DFT results

## CeMnFeB6 [Pbam], (041) surface
DFT-r2SCAN results
electron work function: 3.70 eV

## Cr3TeSe2(01-12) slab [R-3m]
r2SCAN+rVV10 results
electron work function: 4.61 eV

## tetragonal Mo2NiB2(111) slab, NSP calculation
DFT-r2SCAN results
electron work function: 4.59 eV

## CaRu2Ge2(001) slab [I4/mmm]
DFT-r2SCAN results
electron work function: 2.51 eV

## Fe5Be5GaSi4(310) slab [I4], NSP calculation
DFT-r2SCAN results
electron work function: 4.44 eV

## Mn2Ru2Al(105) slab [I4/mmm]
DFT-r2SCAN results
electron work function: 4.65 eV

## A15 Nb3Al [Pm-3n], (100) surface
DFT-r2SCAN results
electron work function: 3.83 eV

## BaGe2(10-11) slab [P-3m1]
DFT-r2SCAN results
electron work function: 3.01 eV

## NbGe2 [P6222], (10-11) surface
DFT-r2SCAN results
electron work function: 4.56 eV

## LuRu2Sn(110) slab [Fm-3m]
DFT-r2SCAN results
electron work function: 4.15 eV

## Ni6CuGa(111) slab [P4/mmm]
DFT-r2SCAN results
electron work function: 4.59 eV

## BaCdInBi2(0001) slab [R-3m]
DFT-r2SCAN results
electron work function: 4.14 eV

## FeRhAl2(104) slab [P4/mmm]
DFT-r2SCAN results
electron work function: 4.80 eV

## Co5Ga6(011) slab [Immm]
DFT-r2SCAN results
electron work function: 4.15 eV

## ScNi3H(0001) slab [P63/mmc], NSP calculation
DFT-r2SCAN results
electron work function: 4.54 eV

## CoPd5Si2 [P21/m], (101) surface
DFT-r2SCAN results
electron work function: 4.57 eV